Computed values

Crystal  Case  Functional  Remark  Lasting energy change (of the relaxed slab and whatever left it, at rest, over the untouched slab and the free projectile) [eV]
clean Si(100) (p(2×2), buckled dimers)  one impact of a neutral 50 eV Ar atom, incident along the normal, on a line that passes 1.79 Å from Si at the top and 0.84 Å from Si 1.4 Å below the top, slab at 0 K  RPBE on r2SCAN geometries  not checked against measurements; one trajectory, not a mean  8.88